Task: estimate the HSE06 result for a substitutional iridium impurity at the aluminum site in alpha-Al₂O₃ in R-3c (charge -3, spin 1/2, about C1 symmetry, nucleus: O with 3 Al at 1.78 to 1.88 Å, 2.55 Å from the atom with the most spin) (remark: this charge is never the stable one).
Answer: smallest-magnitude principal value of the ¹⁷O hyperfine tensor -12.6 MHz, intermediate-magnitude principal value of the ¹⁷O hyperfine tensor -12.8 MHz, principal component of A(¹⁷O) with the largest absolute value -22.5 MHz and core contribution to the ¹⁷O Fermi contact term 2.10 MHz

Q: What does HSE06 give for a substitutional niobium impurity at the zirconium site next to fluorine at an interstitial site in monoclinic ZrO₂ in P2₁/c (charge -2, spin 1, about C1 symmetry, nucleus: O with 2 Zr at 2.04 to 2.10 Å, 1 Nb at 2.18 Å and 1 F at 2.30 Å, 2.18 Å from the atom with the most spin)?
A: The smallest-magnitude principal value of the ¹⁷O hyperfine tensor is 0.47 MHz, the intermediate-magnitude principal value of the ¹⁷O hyperfine tensor is -1.81 MHz, the principal component of A(¹⁷O) with the largest absolute value is 3.47 MHz and the core contribution to the ¹⁷O Fermi contact term is 0.72 MHz.

Task: estimate the HSE06 result for a substitutional boron impurity at the silicon site next to a substitutional nitrogen impurity at the oxygen site in hafnon (HfSiO₄) (charge +3, spin 1/2, about C1 symmetry, nucleus: O with 1 Si at 1.63 Å and 2 Hf at 2.10 to 2.39 Å, 2.81 Å from the atom with the most spin).
Answer: smallest-magnitude principal value of the ¹⁷O hyperfine tensor -3.23 MHz, intermediate-magnitude principal value of the ¹⁷O hyperfine tensor -3.27 MHz, principal component of A(¹⁷O) with the largest absolute value -10.4 MHz and core contribution to the ¹⁷O Fermi contact term 1.66 MHz

Task: estimate the HSE06 result for a substitutional yttrium impurity at the zirconium site next to an oxygen-site vacancy in ZrHfO₄ in Pc (polar orthorhombic phase, Hf and Zr in alternate (001) planes, charge +2, spin 1/2, on the O site with 1 Hf and 2 Zr at a mean 2.11 Å, about C1 symmetry, nucleus: O with 1 Zr at 2.13 Å, 2 Hf at 2.18 Å and 1 Y at 2.79 Å, 2.62 Å from the atom with the most spin).
Answer: smallest-magnitude principal value of the ¹⁷O hyperfine tensor -2.39 MHz, intermediate-magnitude principal value of the ¹⁷O hyperfine tensor -2.54 MHz, principal component of A(¹⁷O) with the largest absolute value -19.9 MHz and core contribution to the ¹⁷O Fermi contact term 4.75 MHz

Task: estimate the HSE06 result for a substitutional ruthenium impurity at the titanium site in rutile (TiO₂) (charge +1, spin 3/2, about D2h symmetry, nucleus: O with 1 Ru at 1.93 Å and 2 Ti at 2.00 to 2.02 Å, 1.93 Å from the atom with the most spin, mean of 4 alike).
Answer: smallest-magnitude principal value of the ¹⁷O hyperfine tensor -4.52 MHz, intermediate-magnitude principal value of the ¹⁷O hyperfine tensor 6.17 MHz, principal component of A(¹⁷O) with the largest absolute value -12.7 MHz and core contribution to the ¹⁷O Fermi contact term 6.82 MHz

Task: estimate the HSE06 result for a substitutional lanthanum impurity at the hafnium site in polar orthorhombic HfO₂ in Pca2₁ (charge +1, spin 1, about C1 symmetry, nucleus: O with 1 O at 2.08 Å, 2 Hf at 2.10 to 2.11 Å and 1 La at 2.31 Å, 5.23 Å from the atom with the most spin) (remark: a lower, rearranged state exists; the defect's images may have set the spin's place; the electron may be partly the host's own).
Answer: smallest-magnitude principal value of the ¹⁷O hyperfine tensor 14.9 MHz, intermediate-magnitude principal value of the ¹⁷O hyperfine tensor 15.3 MHz, principal component of A(¹⁷O) with the largest absolute value -117 MHz and core contribution to the ¹⁷O Fermi contact term 37.8 MHz

Task: estimate the HSE06 result for a substitutional lanthanum impurity at the zirconium site next to hydrogen at an interstitial site in zircon-type ZrSiO₄ (charge +2, spin 1, about C1 symmetry, nucleus: O with 1 Si at 1.66 Å and 2 Zr at 2.23 to 2.31 Å, 7.93 Å from the atom with the most spin) (remark: the defect's images may have set the spin's place).
Answer: smallest-magnitude principal value of the ¹⁷O hyperfine tensor 3.00 MHz, intermediate-magnitude principal value of the ¹⁷O hyperfine tensor 3.83 MHz, principal component of A(¹⁷O) with the largest absolute value -96.6 MHz and core contribution to the ¹⁷O Fermi contact term 28.2 MHz

Q: What does HSE06 give for a substitutional copper impurity at the zinc site next to a substitutional nitrogen impurity at the oxygen site in wurtzite ZnO (charge +3, spin 1/2, about Cs symmetry, nucleus: O with 4 Zn at 1.90 to 2.02 Å, 3.02 Å from the atom with the most spin, mean of 2 alike) (remark: may be spin-contaminated)?
A: The smallest-magnitude principal value of the ¹⁷O hyperfine tensor is 0.45 MHz, the intermediate-magnitude principal value of the ¹⁷O hyperfine tensor is 0.60 MHz, the principal component of A(¹⁷O) with the largest absolute value is -3.83 MHz and the core contribution to the ¹⁷O Fermi contact term is 0.94 MHz.